Formula; Space group; System; Method; Result; measured
wurtzite AlAs; P63mc; +3% shear strain between [0001] and [11-20]; DFT (PBEsol); low-frequency dielectric constant 11.6; unstrained AlAs (zincblende, F-43m): static permittivity = 10.1 (298 K)
HfTiV2O8; Cmm2; +1% biaxial strain in the (010) plane; DFT (r2SCAN); "longest V–neighbour distance in the first coordination sphere 1.979 angstrom; out-of-plane strain ε⊥ for the (010) orientation 0.051 %"; -